With r2SCAN, we obtain for ordered RhSn0.5Ge0.5 (#59) (spin-restricted) an atomic volume of 17 Å³/atom. Calculations on IrGa3 (#63) with r2SCAN yield an atomic volume of 16 Å³/atom. With PBE, we obtain for Cs2Li2Pt3Ga4 (#164) an atomic volume of 26 Å³/atom. With r2SCAN, we obtain for Ra2Pt2SiP (#4) an atomic volume of 27 Å³/atom.